Calculated properties

compound, symmetry, system, theory, remark, core-level Te 3d binding-energy shift (relative to Te on Si's site at charge +2) [eV]
diamond cubic Si, Fd-3m, "B on Si's site next to Te on Si's site, charge +1, atom: Te with 1 B at 2.40 Å and 3 Si at 2.63 Å, part of the defect", PBEsol ΔSCF on r2SCAN geometries, "such values missed their lab check, which had only other elements; one k-point can split like atoms by about 0.3 eV", -0.28